First-principles data

Task: estimate the r2SCAN meta-GGA result for a (011)-oriented surface of ScHf6TaGe16 (#35).
Answer: adsorption energy of the undissociated H2 molecule with the r²SCAN meta-GGA -0.10 eV

Q: What does r2SCAN meta-GGA give for Sc16Ge11Bi (#81)?
A: The modulus of elasticity in shear is 51 GPa and the modulus of elasticity in tension is 128 GPa.

Q: What does r2SCAN meta-GGA give for Co2GeSi3 (R-3m)?
A: The formation energy from the elements is -0.28 eV atom⁻¹.

Task: estimate the r2SCAN meta-GGA result for W7N8 (Cmmm).
Answer: bulk modulus B0 339 GPa

Q: What does r2SCAN meta-GGA give for PtGeTe (#198)?
A: The mean atomic volume is 20.8 Å³ per atom.

Q: What does r²SCAN+rVV10 give for Na2MgCl4 (#74)?
A: The calculated energy band gap is 5.55 eV.

Q: What does RPBE give for a (0001)-oriented surface of Li6Mg5Ni14Cu4Bi16 (#166) (remark: relaxed again to a volume 9% larger than its try's)?
A: The hydrogen adsorption energy calculated with the RPBE functional is 0.12 eV.

Q: What does r2SCAN meta-GGA give for Ni2SnTe2Se (#4)?
A: The mean atomic volume is 20.2 Å³ per atom.